DFT results

According to WC, HfMoN2 (P-6) (+2% uniaxial strain along [0001]) has a density of states N(E) averaged over approximately EF ± 0.4 eV of 0.205 states/eV per atom, an elastic strain energy of 7.456 meV/atom and a tension-positive uniaxial stress of 10.25 GPa. At the PBE+D3(BJ) level, monoclinic FeZnAsCl (Cm, #8) (+2.4% biaxial strain parallel to (001), zero out-of-plane strain) (remark: doubtful) shows a density of states N(E) averaged over approximately EF ± 0.4 eV of 0.729 states/eV per atom. According to vdW-DF, cubic LiV2O4 (Fd-3m, #227) (initial space group Fd-3m) has a density of states N(E) averaged over approximately EF ± 0.4 eV of 0.654 states/eV per atom, a spin polarisation in the vicinity of the Fermi level of 90.69 %, a maximum atom-resolved spin moment of 1.412 μ_B and a relative total energy (P21/m phase taken as zero) of -58.47 meV/atom. At the DFT-r2SCAN level, monoclinic Hf2NbTi3C6 (C2/m, #12) (-3.6% biaxial strain parallel to (001), zero out-of-plane strain) shows a density of states N(E) averaged over approximately EF ± 0.4 eV of 0.179 states/eV per atom, an elastic strain energy of 66.91 meV/atom and an average in-plane normal stress (+ tensile, − compressive) of -29.34 GPa.